First-principles data

formula; system; theory; remark; segregation energy from an interstitial site in bulk CoSi (negative if bound) (most stable site) [eV]
interstitial N at the coincidence interface of B20 CoSi(001) with Ti(0001); area per solute 1.15 nm², surface cell ratio 6:15, relative rotation 0°, residual Ti strain 3.4% / -0.5%; RPBE; "not checked against measurements; an idealized interface, with no sites tried inside the Ti; the partner has distorted; the interface was relaxed in a higher electronic state"; -5.14
interstitial hydrogen at the coincidence boundary between B20-type CoSi(001) and the N-terminated TiN(111) surface; solute coverage 1 atom per 1.15 nm², 6:15 coincidence cell, 0° rotation, TiN strained 1.5% and -2.4%; PBEsol; "not checked against measurements; an idealized interface, with no sites tried inside the TiN; the interface was relaxed in a higher electronic state"; -0.81
interstitial C at the coincidence interface of B20 CoSi(001) with two sheets of graphene; one solute atom per 0.77 nm², matched at 4:15 surface cells, rotated by 15°, graphene strained by 0.8% and -3%; rev-vdW-DF2; "not checked against measurements; an idealized interface, with no sites tried inside the graphene; the interface was relaxed in a higher electronic state"; -2.34
interstitial C at the coincidence interface of B20 CoSi(001) with Ta-terminated WC-type TaN(0001); solute coverage 1 atom per 1.54 nm², 8:21 coincidence cell, 0° rotation, TaN strained -0.5% and -1.5%; r2SCAN; "not checked against measurements; an idealized interface, with no sites tried inside the TaN; the host has moments that may be an artifact; the interface was relaxed in a higher electronic state"; -3.79